Simulation summary

* Ga2ScIn3N6 [P1]: SOGGA11 (remark: doubtful: it includes the strain energy of another functional's geometry) excess enthalpy over a mechanical mixture of Imm2 GaIn2N3 and Imm2 GaSc2N3 -3.206 meV per atom